DFT (LDA) predicts that PuAl$_3$ in Pm$\bar{3}$m has a DOS near E$_F$ (about ±0.4 eV) of 1.123 states/eV per atom and a maximum local spin moment of 5.025 μB.

DFT-PBEsol predicts that Ti$_2$MoGe$_2$Si$_4$ in C222 (biaxially strained by -0.75% in the (100) plane) has a DOS near E$_F$ (about ±0.2 eV) of 0.293 states/eV per atom, an E$_{strain}$ of 2.157 meV/atom and an average in-plane stress (σ$_{xx}$ + σ$_{yy}$)/2 (tensile > 0) of -3.295 GPa.